Crystal, Space group, System, Method, Remark, ¹³⁹La isotropic hyperfine coupling constant [MHz], Axial component T of the ¹³⁹La A-tensor (A∥ = a_iso + 2T) [MHz]
hexagonal La2O3, P-3m1, "v_La-Hf_La associate, charge -1, spin 1/2, about C1 symmetry, nucleus: La with 7 O at 2.36 to 2.86 Å, 2.86 Å from the atom with the most spin", PBEsol on HSE06 geometries, this charge is never the stable one; not fully relaxed; the isotropic part lacks core polarization, -18.5, -0.94